Calculated properties

NiGe (nickel germanide) (space group F-43m, no. 216)
functional: PET-OMat-S (machine-learned potential)
relative energy E_rel (reference: Pnma structure): 562.9 meV per atom